First-principles data

formula; symmetry; system; theory; elastic modulus C44 [GPa]; ν_VRH; aggregate compressional wave velocity VP [km/s]; aggregate shear-wave velocity VS [km/s]; θD from the mean sound velocity [K]
BaAg₂Ge₃; P6/mmm, hexagonal; -; SevenNet-l3i5 (machine-learned potential); 1.93; 0.461; 3.037; 0.819; 98.07
In2Al4As3Bi3; P3m1; -; PET-OMAD-S+D3(BJ) (machine-learned potential); 20.05; 0.319; 3.701; 1.908; 209.6
TaTi₅Pt₂; P4̄m2, tetragonal; constrained to the TaTi₅Fe₂ lattice; EAM (force field); 16.93; 0.400; 4.755; 1.944; 258.4
Co₃Ni₅; P4/mmm, tetragonal; -; PET-OMat-S (machine-learned potential); 134.5; 0.284; 5.988; 3.286; 493.6